Compound & Space group & Case & Method & Remark & Formation energy from the elements [eV/atom] \\
\hline
ScZr$_{3}$Cu$_{4}$ & #139 & I4/mmm ordered phase, 50% dissimilar pairs & DFT-r2SCAN & - & -0.13 \\
As2SSe2 & C2/m & - & r2SCAN+D4 & - & -0.13 \\
Ni$_{2}$Co$_{7}$ & #71 & - & DFT-PBEsol & - & 0.01 \\
MgMnIn4Se8 & R3m & - & PET-OMat-S (machine-learned potential) & not the ground state & -0.60 \\
CsGeSb & #186 & - & DFT-r2SCAN & - & -0.31 \\
AgIn$_{2}$Bi & #160 & - & DFT-PBEsol & - & 0.06 \\
VTe2 & P-6m2 & spins ferromagnetic & r2SCAN+rVV10 & - & -0.40 \\
SrGeH$_{6}$ & #225 & - & rev-vdW-DF2 & - & 0.09 \\
CuGeBi$_{2}$ & #122 & - & DFT-HSE06 & doubtful: it includes the strain energy of another functional's geometry & 0.25 \\
CdSn$_{2}$S$_{3}$ & #65 & - & DFT-HSE06 & doubtful: it includes the strain energy of another functional's geometry & -0.39 \\
TaPd2Cu & P4/mmm & - & mBEEF & - & -0.30 \\
CoPdSi$_{4}$ & #123 & - & DFT-r2SCAN & - & -0.31 \\
Zr$_{3}$TiSe & #221 & - & DFT-r2SCAN & - & -0.04 \\
ReFe$_{2}$Si & #225 & - & DFT-PBEsol & - & -0.12 \\
Ru$_{4}$Fe$_{2}$NiAl$_{7}$ & #12 & - & DFT-HSE06 & doubtful: it includes the strain energy of another functional's geometry & -0.67 \\
AgFeClBr3 & P1 & - & DFT-r2SCAN & doubtful: it includes the strain energy of another functional's geometry & -0.80 \\
Pb2Sn2Se3Te & Amm2 & - & DFT (LDA) & doubtful: it includes the strain energy of another functional's geometry & -0.42 \\
In$_{2}$Al$_{3}$NSb$_{4}$ & #160 & - & MACE-MPA-0 (machine-learned potential) & - & 0.02 \\
SrAg2SiTe4 & I222 & - & DFT-r2SCAN & - & -0.57 \\
ZrMo2SiC4 & P3m1 & - & DFT-HSE06 & doubtful: it includes the strain energy of another functional's geometry & 0.12 \\
In$_{4}$GaAlP$_{6}$ & #8 & - & DFT-r2SCAN & - & -0.44 \\
YGeNO$_{2}$ & #74 & - & DFT-r2SCAN & - & -2.04 \\
NaScAg$_{2}$Cl$_{6}$ & #146 & - & rSCAN & doubtful: it includes the strain energy of another functional's geometry & -1.64 \\
LiNbRhTl & #216 & - & BLYP & - & -0.14 \\